{"compound": "Sn₃GeO₈", "space_group": "C2/m, #12", "system": "biaxial ε∥ = -3%, (001) plane", "method": "HSE06@PBE", "theoretical smallest direct gap [eV]": 3.159}
{"compound": "cesium hexabromoselenate(IV)", "space_group": "Fm-3m, #225", "system": "+1% biaxial strain parallel to (001), zero out-of-plane strain", "method": "PBEsol", "energy relative to the unstrained cell [meV/atom]": 0.537, "mean in-plane stress, positive in tension [GPa]": 0.244}
{"compound": "α-WSnO₄", "system": "biaxial ε∥ = -1.2%, (010) plane", "method": "r2SCAN", "electron effective mass [electron masses]": 1.73}
{"compound": "titanium orthosilicate", "space_group": "Cmmm, #65", "system": "biaxial ε∥ = -3%, (001) plane", "method": "LDA", "energy relative to the unstrained cell [meV/atom]": 27.49, "mean in-plane stress, positive in tension [GPa]": -16.75}
{"compound": "HfPdTe₄", "space_group": "P2/m, #10", "method": "PBEsol", "density of states within about 0.2 eV of the Fermi level [states/eV per atom]": 0.531}
{"compound": "AgZn", "space_group": "Pm-3m, #221", "system": "constrained to the AgCd lattice", "method": "PET-OMat-S (machine-learned potential)", "bulk modulus [GPa]": 26}
{"compound": "Pb₂TiSnO₆", "space_group": "Pmm2, #25", "system": "biaxial ε∥ = +1.5%, (001) plane", "method": "PBEsol", "hole mass (harmonic mean over directions) [m_e]": 0.602, "energy relative to the unstrained cell [meV/atom]": 4.169, "mean in-plane stress, positive in tension [GPa]": 3.588}
{"compound": "arsenic(III) selenide", "space_group": "C2/m, #12", "method": "LDA", "remark": "doubtful: the k-points may have missed a band edge, or a crossing of bands", "theoretical band gap [eV]": 0.5, "lab value": "As2Se3 (phase not stated): optical gap 1.78 eV (single crystal, 298 K, photon energy where absorption coefficient is 100 cm-1)"}
{"compound": "SiGe", "space_group": "Pmm2", "method": "GFN1-xTB (tight binding)", "volume [Å³ per atom]": 23}
{"compound": "zinc(II) sulfide", "space_group": "P6₄22, #181", "method": "HSE06@PBE", "theoretical smallest direct gap [eV]": 2.897, "lab value": "ZnS (β, F-43m): band gap 3.6 eV (0 K)"}
{"compound": "Sc₂InN₃", "space_group": "Immm, #71", "system": "biaxial ε∥ = +1.2%, (001) plane", "method": "PET-OMAD-S (machine-learned potential)", "energy relative to the unstrained cell [meV/atom]": 4.224, "mean in-plane stress, positive in tension [GPa]": 4.769}
{"compound": "Cd₂SSe", "system": "2D slab", "method": "PBE", "remark": "doubtful", "electron affinity [eV]": 4.7}
{"compound": "SrPt₂As₂", "space_group": "P4/nmm, #129", "system": "biaxial ε∥ = +1.5%, (001) plane", "method": "PBEsol", "lattice constant a [Å]": 4.499, "lattice constant c [Å]": 9.794, "density [g/cm³]": 10.52, "mean distance to the nearest neighbour [Å]": 2.677, "shortest distance from As to its first shell of neighbours [Å]": 2.479, "longest distance from As to its first shell of neighbours [Å]": 2.575}
{"compound": "FeOCl-type zirconium nitride iodide", "method": "PBE+D3(BJ)", "shear modulus (Hill average) [GPa]": 27.41, "Young's modulus (Hill average) [GPa]": 66.98, "Poisson's ratio (Hill average)": 0.222}
{"compound": "WMoN₂", "space_group": "Pmm2, #25", "system": "+3% biaxial strain parallel to (001), zero out-of-plane strain", "method": "PBEsol", "theoretical band gap [eV]": 0.0}
{"compound": "Fe₂Pt₃Pd₃", "space_group": "P4mm, #99", "system": "constrained to the Fe₂Pt₃Ni₃ lattice", "method": "PBEsol", "magnetic moment [μB per atom]": 1.0}